Ga interstitial near the amorphous HfO2/amorphous InGaZn4O7 interface, 6.8 Å into the amorphous InGaZn4O7 from interface 1, bonded to 5 O at charge +3, Fermi level at the VBM of amorphous InGaZn4O7, against α-Ga; HISS (remark: one site in one model; includes a wider rearrangement of the stack; the defect moves or rebonds away from this site; not converged with the cell's size; a hybrid's energy for a metal is a doubtful reference; not checked against measurements); E_f (q = +3): -9.65 eV
S at the coincidence interface of Cu(111) with two sheets of 2H-MoS2, solute coverage 1 atom per 1.04 nm², 19:12 coincidence cell, 6.6° rotation, MoS2 strained -0.2% and -0.2%; RPBE+D4 (remark: the same calculation in r2SCAN missed its lab check; an idealized interface, with no sites tried inside the MoS2; includes a transfer of charge that parted faces wouldn't have); Rice-Wang ΔW_sep per solute, solute retained on the cleaved MoS2 surface (< 0 embrittling): 1.50 eV
bare Mo(110), band of the Si-C stretch of CH3 bonded to Si (one mode per cell) at the reacting site after the step SiMe3(NMe2) → SiMe3* + NMe2*, 1.1 nm² cell; DFT-PBEsol (remark: such values missed their lab check in r2SCAN+rVV10; the product may have lower forms); harmonic frequency: 645 cm-1
amorphous InGaZnO4 with 6.9 OH/nm², band of the rock of CH3 bonded to C (mixed with the O-C stretch of CH2 bonded to C and O; C-C stretch of CH3 bonded to C; the 2nd highest in wavenumber of 3 such; 3 modes per cell) at the reacting site after the step O-H* + Si(OEt)4 → O-Si(OEt)3* + EtOH, supercell cross-section 1.2 nm²; DFT-PBEsol (remark: such values missed their lab check in r2SCAN+rVV10; one small patch, and a learned potential made the glass; the product may have lower forms); intensity-weighted ⟨ν̃_harm⟩: 1093 cm-1
Al(CH3)2Cl* → Al(CH3)2* + Cl* on Al/Ni-terminated NiAl(110) with 1.2 iPr-dad per nm², 1.64 nm² cell, iPr-dad: 1,4-diisopropyl-1,4-diazabutadiene; harmonic transition-state theory on r2SCAN+rVV10//rev-vdW-DF2 (remark: the same calculation in rev-vdW-DF2 missed its lab check on clean surfaces' barriers; the saddle has no imaginary mode on a rigid slab; may be too fast, as any rise to the separated fragments isn't counted); decadic logarithm of the forward rate coefficient in s⁻¹ at 200 °C: 11.6; decadic logarithm of the forward rate coefficient in s⁻¹ at 300 °C: 11.8; decadic logarithm of the forward rate coefficient in s⁻¹ at 400 °C: 12.0; log10 of the unblocked reaction probability per gas-surface encounter at 300 °C (no blocking by the layer): 0.0
bond scission of adsorbed OCFO that gives CFO* and O* on copper (111); rev-vdW-DF2 (remark: this method missed its lab check); intrinsic activation energy of the surface step, from the adsorbed reactant: 1.93 eV
amorphous In-Zn oxide (In:Zn = 1:2), Zn atom (bonded to 4 O; to 5 O without the defect; 3.54 Å from the defect) at an O vacancy holding one H (charge +1; as H on metal; the missing O was bonded to 1 In and 3 Zn; nearest metals Zn at 1.9 Å, Zn at 2.0 Å, In at 2.3 Å, Zn at 2.6 Å and Zn at 3.4 Å); LAK on r2SCAN geometries (remark: such values missed their lab check; a learned potential made the glass); ⁶⁷Zn NQCC (C_Q): -23.9 MHz
a-InGaZnO (In:Ga:Zn = 2:1:3), In atom (bonded to 6 O; 3.21 Å from the defect) at interstitial H (charge -1; as H on metal; nearest metals Zn at 1.7 Å, In at 1.8 Å, Zn at 2.7 Å, Zn at 2.8 Å and Zn at 3.0 Å); DFT-r2SCAN (remark: such values missed their lab check, which had only other elements; a learned potential made the glass; usually not the lowest form at this charge; includes a lasting rearrangement of the glass); C_Q (e²qQ/h) of ¹¹⁵In: 89 MHz; asymmetry η_Q of the quadrupole coupling tensor: 0.41
polar orthorhombic (Pca21) ZrO2 with Mg on 3.12% of the cation sites, compensating vacancies on 1.56% of the O sites and uncompensated vacancies on 1.56% of the O sites, stress-free, one quasi-random Zr31MgO62 cell, uniform polarization reversal with oxygen crossing the cation planes, through Pbcm; DFT-r2SCAN (remark: not checked against measurements); ferroelectric switching barrier: 134.1 meV per formula unit; reaction energy of polarization switching, E_final − E_initial, without dopant rearrangement: 9.1 meV per formula unit; c-axis spontaneous polarization, half the polarization change on switching: 66.9 μC/cm²
substitutional Sc at a top-layer Al site of the Al-terminated Al3Ti(110) surface; BEEF-vdW on rescaled rev-vdW-DF2 geometries (remark: the same calculation in rev-vdW-DF2 missed its lab check on pure metals); E_sub (Sc replacing Al, solid Sc and Al as references): 0.35 eV; E_segr from a like site at 5.4 Å depth to this site (negative if exothermic): -0.69 eV
RhSi (rhodium monosilicide) (space group Pnma), Ca diffusing by the vacancy mechanism, Si-substitutional, in a pair with V_Si, axes chosen so that c > a > b; DFT-r2SCAN (remark: not checked against measurements; the host rearranges differently round the pair and the lone vacancy); binding energy of the solute–vacancy pair (positive values mean binding): 1.25 eV
hydroxylated tetragonal SrTiO3(001) surface with SrO termination in reconstructed form, carrying OH that bridge two Sr and lattice OH, after 5.0 HF per nm² have adsorbed, removal of one surface atom as SrF2(g), 1.21 nm^2 surface supercell; r2SCAN+rVV10 (remark: not checked against measurements; a rebuilt layer, which a real surface needn't reach; an upper bound); E_removal (easiest site found, any ligands from the surface): 4.83 eV
ordered Hf0.5Zr0.5O2 (space group Pc), Al-F pair (Al_Hf–F_O), polar orthorhombic phase, Hf and Zr in alternate (001) planes, charge -1, spin 1/2, on the O site with 2 Hf and 1 Zr at a mean 2.11 Å, about C1 symmetry, nucleus: Zr with 7 O at 2.07 to 2.26 Å, 3.52 Å from the atom with the most spin; PBEsol on HSE06 geometries; Voronoi spin population of the atom: 0.036 electrons
CNTi2 (space group I41/amd), bound F–vacancy pair, with the vacancy on the C site,, 6 Ti adjacent to F, one N relocated from its regular position to one of the C sites, including the cost of creating the vacancy, reference states: gaseous F2 for F, pure C for the removed atom; RPBE on rescaled r2SCAN geometries (remark: not checked against measurements); solution energy without ZPE correction: -2.44 eV; dissolution energy with r2SCAN zero-point correction: -2.43 eV
Ge(111), with one H on each top Ge atom, etch step (*Ge)3GeH + Br2(g) → (*Ge)2GeHBr + *GeBr (Br2 breaking the Ge-Ge back bond), 1.25 nm² cell; HSE06-D3(BJ)//r2SCAN+rVV10 (remark: not checked against measurements; a ligand bridges two atoms, which the equation doesn't show; other bonds change too); ΔE (separated reactants → product): -0.10 eV
(0001) face of wurtzite-structure ZnO after hydroxylation, carrying 5.6 OH bridges per nm², surface Zn atom (bonded to 4 O; 1.2 Å below the adsorbate-free surface's top heavy atom; one of 2 alike) beside the adsorbed product of the step O-H* + O-InMe2* → (O)2InMe* + CH4 (earlier: InMe3 binds at O-H and loses Me as CH4), adsorbed at a surface density of 0.92 × 10¹⁴ per cm²; r2SCAN ΔSCF on r2SCAN+rVV10 geometries (remark: its lab check passed, but had no case like this; the slab has an unscreened polarization field; the product may have lower forms); relaxation contribution to the Zn 2p3/2 chemical shift with respect to the substrate peak: 0.13 eV
the reaction Rh(acac)3* → Rh(acac)2* + acac* on Al/Rh-terminated RhAl(110), acac: acetylacetonate; harmonic transition-state theory on r2SCAN+rVV10//rev-vdW-DF2 (remark: the same calculation in rev-vdW-DF2 missed its lab check on barriers; the barrier may be far too high, as the path may not begin at the reactant's lowest pose; DFT didn't follow the whole path); decadic logarithm of the forward rate coefficient in s⁻¹ at 200 °C: 2.0; decadic logarithm of the forward rate coefficient in s⁻¹ at 300 °C: 4.2; decadic logarithm of the forward rate coefficient in s⁻¹ at 400 °C: 5.8
gaseous HtBu-amd, name: N,N'-di-tert-butylacetamidine; G0W0@ωB97X-D3(BJ)//ωB97X-D3(BJ); ionization energy of occupied level 7, counted from the highest, degenerate levels grouped: 12.7 eV; ionization energy of occupied level 8, counted from the highest, degenerate levels grouped: 12.8 eV; ionization energy of occupied level 9, counted from the highest, degenerate levels grouped: 13.6 eV; ionization energy of occupied level 10, counted from the highest, degenerate levels grouped: 14.1 eV; ionization energy of occupied level 11, counted from the highest, degenerate levels grouped: 14.5 eV; ionization energy of occupied level 12, counted from the highest, degenerate levels grouped: 15.0 eV
reaction Co(tmeda)Cl2* + O* → Co(CH3N(CH3)CH2CHN(CH3)CH3)Cl2* + OH* on Co(0001), tmeda: tetramethylethylenediamine; harmonic transition-state theory on RPBE//rev-vdW-DF2 (remark: a bond is so stretched that an adsorbate may be little more than its pieces; the barrier may be far too high, as the path may not begin at the reactant's lowest pose; further bonds break past the saddle); common logarithm of the rate constant of the forward reaction in s⁻¹ per site, at 200 °C and unit coverages: -9.7; common logarithm of the rate constant of the forward reaction in s⁻¹ per site, at 300 °C and unit coverages: -5.4; common logarithm of the rate constant of the forward reaction in s⁻¹ per site, at 400 °C and unit coverages: -2.4
amorphous oxide of In and Zn in the atomic ratio 2:1, O atom (bonded to 3 In and 1 Zn; 2.76 Å from the defect) at an O vacancy holding one H (charge +1; as H on metal; the missing O was bonded to 3 In and 1 Zn; nearest metals Zn at 2.0 Å, In at 2.1 Å, In at 2.2 Å, In at 2.8 Å and In at 3.5 Å); LAK on r2SCAN geometries (remark: such values missed their lab check; a learned potential made the glass); ¹⁷O quadrupolar coupling constant C_Q: 2.37 MHz
Zn+Mo co-substituted GaN in the zinc blende structure (cation site fractions: Zn 25%, Mo 8.33%), stress-free, Ga32Zn12Mo4N48 SQS supercell, one configuration; HSE06 on r2SCAN+rVV10 geometries (remark: not checked against measurements; an electronic state is unsure); valence band edge relative to the wurtzite VBM, with levels aligned at the anions: -0.48 eV; conduction band minimum relative to that of the wurtzite phase, anion-aligned: 0.18 eV
a-InGaZnO (In:Ga:Zn = 5:1:6), In atom (bonded to 5 O at 2.04 to 2.17 Å), undefected host, quenched structure no. 6; HSE06 on r2SCAN geometries (remark: such values missed their lab check, which had only other elements; a learned potential made the glass); C_Q (e²qQ/h) of ¹¹⁵In: 46 MHz
amorphous Ga-Zn oxide (Ga:Zn = 1:1), nearest metal to an H on metal at interstitial H (charge -1); HSE06 ΔSCF on r2SCAN geometries (remark: not checked against measurements; a learned potential made the glass; without the cell's charged background, about 0.2 eV higher per unit of positive charge; some sites aren't minima in HSE06; some sites include a lasting rearrangement of the glass; most sites probably have a lower form); Zn 2p core-level shift (CLS) averaged over 25 Zn sites and referenced to the mean Zn binding energy in the defect-free film: -0.10 eV; minimum Zn 2p core-level binding-energy shift over 25 Zn sites (relative to the Zn mean in the defect-free film): -0.63 eV; ΔBE(Zn 2p) relative to the Zn mean in the defect-free film (max of 25 Zn sites): 0.51 eV; Zn 2p core-level binding energy shift relative to the Zn average in the defect-free film, averaged over the 17 sites bonded to 3 O and 1 H: 0.01 eV; Zn 2p core-level binding energy shift relative to the Zn average in the defect-free film, averaged over the 8 sites bonded to 4 O and 1 H: -0.32 eV
the aqueous cleavage of the Si-C bond of Si(OSiH3)(OH)2-CH3 (a cluster model of a low-k organosilicate) by HF with H3O⁺, 3 further explicit waters, etchant at 1 mol/L, its parts already together, associative path; PBE0-D3(BJ)/SMD//B3LYP-D4 (remark: this method missed its lab check; the change with temperature is unreliable); log10(k_Eyring/s⁻¹) per bond at 80 °C with 1 mol/L pre-associated etchant: -12.2